DFT results

With HISS, we obtain for N substituting for B in Pd2B (space group Pnnm) (1 in 8) a density of electronic states g(E) within roughly 0.4 eV on either side of the Fermi level of 0.188 states/eV per atom.
Calculations on the Hf-Pd-Ga compound HfPd3Ga2 (space group P-3m1, #164) with rMS-RPBEl yield a density of electronic states g(E) within roughly 0.4 eV on either side of the Fermi level of 0.438 states/eV per atom.
Calculations on a neutral niobium-on-tantalum antisite in Ta-Nb-In compound TaNb6In (space group Pm-3, #200) (32-atom cell) with HSE06 hybrid DFT yield a density of electronic states g(E) within roughly 0.4 eV on either side of the Fermi level of 0.766 states/eV per atom.
With r2SCAN-L, we obtain for a neutral vacancy on the palladium sublattice (site 1 of 4) in Nb-Pd-Bi compound Nb2Pd9Bi (space group P4/mmm, #123) (24-atom cell) a density of electronic states g(E) within roughly 0.4 eV on either side of the Fermi level of 0.690 states/eV per atom.
Calculations on PuIr2 (space group Fd-3m) with optPBE-vdW yield a density of electronic states g(E) within roughly 0.4 eV on either side of the Fermi level of 2.124 states/eV per atom, a spin polarisation of the electronic states near the Fermi level of 73.06 % and a largest local magnetic moment (spin contribution) of 4.989 μB.
Calculations on a neutral Ag vacancy in Sr3Ag2 (space group R-3) (30-atom cell) with r2SCAN meta-GGA yield a density of electronic states g(E) within roughly 0.4 eV on either side of the Fermi level of 0.743 states/eV per atom.
Calculations on the Zr-Ti-Co-Cu compound ZrTi2Co3Cu6 (space group Fmmm, #69) with DFT-LDA yield a density of electronic states g(E) within roughly 0.4 eV on either side of the Fermi level of 0.422 states/eV per atom.
With r2SCAN+SOC, we obtain for titanium incorporated on the zirconium sublattice (next to 2 Ni and 10 Si) in Zr2NiSi3 (zirconium nickel silicide) (space group Fmmm, #69) (1 in 8) a density of electronic states g(E) within roughly 0.4 eV on either side of the Fermi level of 0.286 states/eV per atom.
With GFN1-xTB (tight binding), we obtain for a neutral vacancy on the selenium sublattice (site 2 of 5) in a sheet of Mo4NbSSe9 (30-atom cell) a density of electronic states g(E) within roughly 0.4 eV on either side of the Fermi level of 0.502 states/eV per atom.
Calculations on a neutral monovacancy (site 1 of 2) in iridium (space group C2/m, #12) (27-atom cell) with DFT (PBEsol) yield a density of electronic states g(E) within roughly 0.4 eV on either side of the Fermi level of 1.078 states/eV per atom.
Calculations on iron incorporated on the vanadium sublattice in L12 Rh3V (25% Fe) with MS-PBEl yield a density of electronic states g(E) within roughly 0.4 eV on either side of the Fermi level of 0.710 states/eV per atom, a spin polarisation of the electronic states near the Fermi level of 8.77 %, a total spin moment per cell of 4.008 μB and a largest local magnetic moment (spin contribution) of 3.335 μB.
Calculations on D1a Ni4Mo with OFR2 yield a density of electronic states g(E) within roughly 0.4 eV on either side of the Fermi level of 1.077 states/eV per atom.
With r2SCAN meta-GGA, we obtain for YSc4O (space group Cmcm) a density of electronic states g(E) within roughly 0.4 eV on either side of the Fermi level of 1.040 states/eV per atom.
Calculations on a neutral Sc vacancy in CaScS2 (space group R-3m) (28-atom cell) with DFT-LDA yield a density of electronic states g(E) within roughly 0.4 eV on either side of the Fermi level of 0.350 states/eV per atom.
Calculations on the Pd-Ag compound Pd2Ag5 (space group C2/c, #15) with HSE06 hybrid DFT yield a density of electronic states g(E) within roughly 0.4 eV on either side of the Fermi level of 0.221 states/eV per atom.
With MS0, we obtain for Mn4Fe4Co (space group I4/mmm) a density of electronic states g(E) within roughly 0.4 eV on either side of the Fermi level of 0.607 states/eV per atom, a spin polarisation of the electronic states near the Fermi level of 1.24 % and a largest local magnetic moment (spin contribution) of 2.338 μB.
With r2SCAN meta-GGA, we obtain for a neutral Al-on-Zn antisite in Y3Zn2Al3 (space group Cmcm) (48-atom cell) a density of electronic states g(E) within roughly 0.4 eV on either side of the Fermi level of 0.628 states/eV per atom.
With HSE06 hybrid DFT, we obtain for Pb substituting for Sn in TiCoSn (space group Pnma) (1 in 8) a density of electronic states g(E) within roughly 0.4 eV on either side of the Fermi level of 0.360 states/eV per atom.
Calculations on Sn substituting for Sb in Gd4Sb3 (space group I-43d) (1 in 12) with HISS yield a density of electronic states g(E) within roughly 0.4 eV on either side of the Fermi level of 0.273 states/eV per atom, a spin polarisation of the electronic states near the Fermi level of 92.87 %, a total spin moment per cell of 123 μB and a largest local magnetic moment (spin contribution) of 7.443 μB.
Calculations on the Ni-Rh-Pd compound NiRh7Pd2 (space group C2, #5) with HSEsol yield a density of electronic states g(E) within roughly 0.4 eV on either side of the Fermi level of 0.632 states/eV per atom, a spin polarisation of the electronic states near the Fermi level of -40.96 % and a largest local magnetic moment (spin contribution) of 1.450 μB.
Calculations on a neutral selenium-on-scandium antisite (next to 4 As and 2 Se) in Sc2AsSe (space group P4/mmm, #123) (32-atom cell) with r2SCAN meta-GGA yield a density of electronic states g(E) within roughly 0.4 eV on either side of the Fermi level of 0.422 states/eV per atom.
Calculations on a neutral vacancy on the oxygen sublattice (3-fold site) in MgTi4O8 (magnesium titanium oxide) (space group I-4m2, #119) (26-atom cell) with vdW-DF2 (remark: doubtful: the average over energy may be far from the value at the Fermi level itself, and can even change the other way) yield a density of electronic states g(E) within roughly 0.4 eV on either side of the Fermi level of 0.430 states/eV per atom.
With HISS, we obtain for NbHf2Se3Te3 (space group P1, #1) a density of electronic states g(E) within roughly 0.4 eV on either side of the Fermi level of 0.318 states/eV per atom.
With HSE06 hybrid DFT, we obtain for Hf4Zr3N7 (hafnium zirconium nitride) (space group C2/m, #12) a density of electronic states g(E) within roughly 0.4 eV on either side of the Fermi level of 0.278 states/eV per atom.
With r2SCAN+SOC, we obtain for the La-Sc-Rh compound LaSc5Rh4 (space group P4/mmm, #123) a density of electronic states g(E) within roughly 0.4 eV on either side of the Fermi level of 0.597 states/eV per atom.
Calculations on the Co-Pt-Cu compound Co2PtCu4 (space group P1, #1) with r2SCAN meta-GGA yield a density of electronic states g(E) within roughly 0.4 eV on either side of the Fermi level of 0.545 states/eV per atom, a spin polarisation of the electronic states near the Fermi level of -48.10 % and a largest local magnetic moment (spin contribution) of 1.948 μB.
Calculations on gold incorporated on the silver sublattice in La-Y-Ag-Zn compound LaYAgZn (space group F-43m, #216) (1 in 8) with HSE06 hybrid DFT yield a density of electronic states g(E) within roughly 0.4 eV on either side of the Fermi level of 0.730 states/eV per atom.
With DFT (PBEsol), we obtain for cobalt incorporated on the vanadium sublattice in vanadium(IV) oxide(R) (25% Co) a density of electronic states g(E) within roughly 0.4 eV on either side of the Fermi level of 0.517 states/eV per atom, a spin polarisation of the electronic states near the Fermi level of 28.13 %, a total spin moment per cell of 0.970 μB and a largest local magnetic moment (spin contribution) of 0.356 μB.
Calculations on lead incorporated on the palladium sublattice in δ-Al3Pd2 (space group P-3m1, #164) (5.56% Pb) with HSE06 hybrid DFT yield a density of electronic states g(E) within roughly 0.4 eV on either side of the Fermi level of 0.179 states/eV per atom.
With HSE06 hybrid DFT, we obtain for Zr substituting for Hf (site 2 of 3) in Hf3Ta2NbC6 (space group P3m1) (1 in 9) a density of electronic states g(E) within roughly 0.4 eV on either side of the Fermi level of 0.202 states/eV per atom.
Calculations on indium incorporated on the copper sublattice (site 2 of 2) in enargite-type Cu3SbS4 (1 in 12) with HSE06 hybrid DFT (remark: doubtful: the average over energy may be far from the value at the Fermi level itself, and can even change the other way) yield a density of electronic states g(E) within roughly 0.4 eV on either side of the Fermi level of 0.016 states/eV per atom.
Calculations on a neutral Cu vacancy in ScHfCu (space group I4mm) (27-atom cell) with r2SCAN+D3(BJ) yield a density of electronic states g(E) within roughly 0.4 eV on either side of the Fermi level of 1.131 states/eV per atom.